When Ag₂ZnSi₂ (space group C2/m, No. 12) is calculated with hybrid DFT (HSE06), the volume is 18.1 Å³ per atom. When TaNbO5 (space group Pm) is calculated with GW (G₀W₀@PBE), the computed band gap is 2.97 eV. When Ta₂CoB₂ (space group Immm, No. 71) is calculated with RPA@r²SCAN, the formation energy is -0.69 eV per atom. We ran DFT (LDA) on NbMoAs₄ (space group P2/m, No. 10) (+2.25% shear deformation between [010] and [001]) and found that its computed band gap is 0.00 eV. We ran AM05 on WMoRuNi (space group Pmm2, No. 25) (uniaxial ε_[010] = +1.6%, ε⊥ = 0) and found that its density of states within about 0.2 eV of the Fermi level is 0.969 states/eV per atom, its mean Fermi velocity is 3.463 10⁵ m/s, its energy relative to the unstrained cell is 5.513 meV/atom and its uniaxial stress, positive in tension is 7.830 GPa. When Ba₅Bi₄ (space group Cmce, No. 64) (under 2 GPa) is calculated with DFT-PBEsol, the computed band gap is 0.00 eV. We ran DFT-PBEsol on YLuAu₂In₄ (space group Amm2, No. 38) and found that its formation energy is -0.53 eV per atom. When BiTe (space group F-43m) is calculated with DFT (r2SCAN), the density of states within about 0.4 eV of the Fermi level is 0.817 states/eV per atom and the energy relative to the rocksalt structure is 297.7 meV/atom. We ran hybrid DFT (HSE06) on AuSi₄P₂ (space group C2/m, No. 12) and found that its formation energy is 0.13 eV per atom. We ran r²SCAN+D3(BJ) on C₁₀H₁₂P₂O₄ (space group P1̄, No. 2) (under 0.5 GPa) and found that its mean electron effective mass is 1.47 electron masses. When TiCoCuZn (space group F4̄3m, No. 216) is calculated with DFT (LDA), the formation energy is -0.23 eV per atom. We ran r²SCAN+rVV10 on Ru₃CoNiAl₅ (space group P4mm, No. 99) (under 12 GPa) and found that its computed band gap is 0.00 eV. When Cu2HgPbS3Se (space group Cc) is calculated with PET-OMAD-S (machine-learned potential), the volume is 22.3 Å³ per atom. When Cu3Au-type TiPt₃ (-3% uniaxial strain parallel to [110]) is calculated with hybrid DFT (HSE06), the mean Fermi velocity is 3.644 10⁵ m/s. We ran r²SCAN+D3(BJ)-ATM on ZrTa₃Pt₂Ge₄ (space group P1, No. 1) (ordered P1 structure with 50% unlike-atom pairs) (remark: doubtful: it includes the strain energy of another functional's geometry) and found that its formation energy is -0.45 eV per atom. When MgTi3Ru4 (space group R-3m) (+2% biaxial strain in the (0001) plane, other dimensions held) is calculated with hybrid DFT (HSE06), the computed band gap is 0.00 eV. When Ca6SnSiO2 (space group P4/mmm) is calculated with SG4, the shear modulus (Hill average) is 51.08 GPa, the Young's modulus (Hill average) is 120.0 GPa, the elastic constant C11 is 131.6 GPa, the elastic constant C12 is 23.43 GPa, the elastic constant C13 is 29.39 GPa and the elastic constant C33 is 126.1 GPa. When PuRh₃ (space group Pm3̄m, No. 221) ((110) in-plane biaxial strain of +3%) is calculated with hybrid DFT (HSE06) (remark: doubtful: the cells may be in different spin or electronic states, so their differences needn't come from the stated change), the density of states within about 0.2 eV of the Fermi level is 1.014 states/eV per atom and the mean Fermi velocity is 3.335 10⁵ m/s. We ran DFT (r2SCAN) on Cd₄SSe₂Te (space group P4/mmm, No. 123) and found that its lattice constant a is 4.076 Å, its lattice constant c is 11.46 Å, its density is 6.696 g/cm³, its mean distance to the nearest neighbour is 2.749 Å, its shortest distance from Te to its first shell of neighbours is 2.882 Å and its longest distance from Te to its first shell of neighbours is 3.077 Å. When VCu2Ge (space group I4/mmm) is calculated with DFT (r2SCAN), the volume is 12.9 Å³ per atom. We ran TPSS on Cr (space group Im-3m) (-1% biaxial strain in the (001) plane) and found that its density of states within about 0.2 eV of the Fermi level is 0.674 states/eV per atom, its mean Fermi velocity is 5.470 10⁵ m/s, its energy relative to the unstrained cell is 4.365 meV/atom and its mean in-plane stress, positive in tension is -6.215 GPa. We ran r²SCANh on In₂Al₂PAs₃ (space group P3m1, No. 156) and found that its computed smallest direct gap is 1.471 eV. When Mn₂N (space group P6₃/mmc, No. 194) is calculated with vdW-DF-C09, the formation energy is -0.66 eV per atom. When Ni₂CuSn₄ (space group R3̄m, No. 166) is calculated with DFT (r2SCAN), the density of states within about 0.2 eV of the Fermi level is 0.320 states/eV per atom, the shear modulus (Hill average) is 47.23 GPa, the Young's modulus (Hill average) is 122.5 GPa, the elastic constant C11 is 156.1 GPa, the elastic constant C12 is 75.51 GPa and the elastic constant C13 is 67.93 GPa.